DFT results

tetragonal La$_2$Fe$_2$O$_3$S$_2$ (I4/mmm) by r²SCAN (remark: without LO-TO splitting) → highest zone-center phonon 474 cm-1
HfNiSi (F-43m) by r²SCAN (remark: without LO-TO splitting) → highest zone-center phonon 307 cm-1
half-Heusler MnAuSn by r²SCAN (remark: without LO-TO splitting) → highest zone-center phonon 157 cm-1
orthorhombic Sr$_2$SiSe$_4$ (Ama2) by r2SCAN+rVV10 (remark: without LO-TO splitting) → highest zone-center phonon 428 cm-1
orthorhombic MnSn$_2$S$_3$ (Pnma) by r2SCAN+rVV10 (remark: without LO-TO splitting) → highest zone-center phonon 318 cm-1
monoclinic Ca$_2$BiAlO$_6$ (P2$_1$/c) by r²SCAN (remark: without LO-TO splitting) → highest zone-center phonon 704 cm-1
monoclinic Zn$_2$Fe$_3$VO$_8$ (C2/m) by r2SCAN+U (remark: without LO-TO splitting) → highest zone-center phonon 666 cm-1
Ba(N3)2 (P21/m) by r²SCAN (remark: without LO-TO splitting) → highest zone-center phonon 2198 cm-1
YGe3 (Cmcm) by r²SCAN (remark: without LO-TO splitting) → highest zone-center phonon 253 cm-1
orthorhombic Ni$_2$O(BO$_3$) (Pnma) by r2SCAN+U (remark: without LO-TO splitting) → highest zone-center phonon 1345 cm-1
double perovskite Ba$_2$YOsO$_6$ by r²SCAN (remark: without LO-TO splitting) → highest zone-center phonon 797 cm-1
orthorhombic SiOF$_2$ (Pnna) by r2SCAN+rVV10 (remark: has imaginary modes; without LO-TO splitting) → highest zone-center phonon 1178 cm-1